Calculated properties

We ran PBE+U on monoclinic La1 O6 S1 V1 (#15) and found that its E_f is -2.4 eV atom⁻¹.
We ran GGA-PBE on trigonal Hg1 S6 Zn5 (#156) and found that its E_f is -0.7 eV atom⁻¹.
When trigonal Pb3 Si5 (#156) is calculated with r²SCAN (remark: doubtful: it includes the strain energy of another functional's geometry), the E_f is 0.3 eV atom⁻¹.
When MgSc2S4 (Fd-3m) is calculated with GGA-PBEsol, the E_f is -1.8 eV atom⁻¹.